First-principles data

1. beta-silicon carbide, substitutional Nb on the C site, charge +3, Nb relaxed off the site, like an interstitial beside a vacancy, no free-carrier scattering: PBEsol (partly with r²SCAN force constants) + T-matrix and Boltzmann transport (remark: the same calculation in r2SCAN missed its lab check on dopants that give free carriers; the defect's scattering is probably a little low; may not be converged in the phonon mesh) threshold defect concentration (lowering the lattice thermal conductivity at 300 K by 10%) 1.2e+18 cm⁻³, threshold defect concentration (lowering the lattice thermal conductivity at 300 K by 50%) 2.4e+19 cm⁻³